TASK run on near-interface interstitial O atom in the Al2O3-on-Al0.25Ga0.75N(0001) stack, 0.9 Å into the amorphous Al2O3 from interface 1, the Ga face, (0001), of Al0.25Ga0.75N against Al2O3, bonded to 3 Al at charge +1, bonded to 3 Al at charge -2 (remark: one site in one model; the defect moves or rebonds away from this site; its depth differs with its charge; the same calculation in HSE06 missed its lab check) finished: effective correlation energy U (charge 0) = 1.20 eV
TASK run on N on O's site near the interface of Al2O3 on GaN(0001), 1.1 Å into the amorphous Al2O3 from interface 1, the Ga face, (0001), of GaN against Al2O3, at a site bonded to 2 Al + 1 Ga (remark: one site in one model; includes a wider rearrangement of the stack; not converged with the cell's size; the same calculation in HSE06 missed its lab check) finished: effective correlation energy U (charge +4) = 0.81 eV